Calculated properties

H_i in amorphous InGaZnO4 with a low mass density of 5.24 g/cm³ (sample #6 (168 atoms), Fermi level at the CBM, relative to ½H2) was studied in DD-PBE0 (remark: a learned potential made the glass; the activation energy is too high, to judge by measurements), where its E_f + Em (lowest formation energy, long-range migration barrier), q = +1 equals 1.11 eV.